Calculated properties

[r2SCAN] Bi2Se2Te, atomically thin sheet, parallel bilayer, Se-on-Te stacking: ionisation energy = 5.82 eV